Computed values

orthorhombic Rh2SiBi (Pmc21) | r²SCAN | plasma frequency: 3.41 eV | rms Fermi velocity: 6.27 ×10⁵ m/s | resistivity times mean free path: 27.9 ×10⁻¹⁶ Ω m² | lowest plasma frequency: 2.48 eV | highest plasma frequency: 4.72 eV | resistivity times mean free path along best axis: 15.0 ×10⁻¹⁶ Ω m²